{"compound": "Pd3Ni2Nb", "space_group": "Cmmm", "method": "r²SCAN", "perceptual lightness L*": 83, "a*": -3, "CIELAB yellow-blue coordinate b*": -2, "metric chroma C*ab": 3}
{"compound": "SnNi2Tb6", "space_group": "Immm", "method": "r²SCAN", "perceptual lightness L*": 77, "a*": 3, "CIELAB yellow-blue coordinate b*": 1, "metric chroma C*ab": 3}
{"compound": "CuPd4SrSb2", "space_group": "R-3m", "method": "r²SCAN", "perceptual lightness L*": 79, "a*": -5, "CIELAB yellow-blue coordinate b*": 9, "metric chroma C*ab": 10}
{"compound": "Sr2YZrAs4", "space_group": "P2/m", "method": "r²SCAN+rVV10", "perceptual lightness L*": 66, "a*": -5, "CIELAB yellow-blue coordinate b*": 11, "metric chroma C*ab": 12}
{"compound": "ZnPt6Hf", "space_group": "P4/mmm", "method": "r²SCAN", "perceptual lightness L*": 81, "a*": 0.00, "CIELAB yellow-blue coordinate b*": -3, "metric chroma C*ab": 3}
{"compound": "Hf2GeAs", "space_group": "R-3m", "method": "r²SCAN", "perceptual lightness L*": 73, "a*": -4, "CIELAB yellow-blue coordinate b*": -3, "metric chroma C*ab": 5}
{"compound": "Cu6Au2Zn", "space_group": "C2/m", "method": "r²SCAN", "perceptual lightness L*": 85, "a*": 4, "CIELAB yellow-blue coordinate b*": 6, "metric chroma C*ab": 8}
{"compound": "Mg2Ga13", "space_group": "R-3m", "method": "r²SCAN", "perceptual lightness L*": 89, "a*": 0.00, "CIELAB yellow-blue coordinate b*": 0.00, "metric chroma C*ab": 0.00}
{"compound": "Ga3ZnAg4", "space_group": "Immm", "method": "r²SCAN", "perceptual lightness L*": 92, "a*": 0.00, "CIELAB yellow-blue coordinate b*": 0.00, "metric chroma C*ab": 1}
{"compound": "ZnPd12Hf3", "space_group": "P4/mmm", "method": "r²SCAN", "perceptual lightness L*": 82, "a*": -2, "CIELAB yellow-blue coordinate b*": -1, "metric chroma C*ab": 3}
{"compound": "PtMgGd", "space_group": "P-62m", "method": "r²SCAN", "perceptual lightness L*": 81, "a*": -4, "CIELAB yellow-blue coordinate b*": 10, "metric chroma C*ab": 11}
{"compound": "CuPd12Mg3", "space_group": "P4/mmm", "method": "r²SCAN", "perceptual lightness L*": 82, "a*": 3, "CIELAB yellow-blue coordinate b*": 0.00, "metric chroma C*ab": 3}
{"compound": "PtNi2Si2", "space_group": "P4/mbm", "method": "r²SCAN", "perceptual lightness L*": 75, "a*": -1, "CIELAB yellow-blue coordinate b*": 2, "metric chroma C*ab": 3}
{"compound": "Ni5Zn", "space_group": "Cmmm", "method": "r²SCAN", "perceptual lightness L*": 85, "a*": 0.00, "CIELAB yellow-blue coordinate b*": 4, "metric chroma C*ab": 4}
{"compound": "Ag2PdMg6", "space_group": "P-3m1", "method": "r²SCAN", "perceptual lightness L*": 92, "a*": -3, "CIELAB yellow-blue coordinate b*": 2, "metric chroma C*ab": 4}
{"compound": "CuAg2TeS4", "space_group": "I-4", "method": "r²SCAN", "perceptual lightness L*": 69, "a*": 2, "CIELAB yellow-blue coordinate b*": 9, "metric chroma C*ab": 9}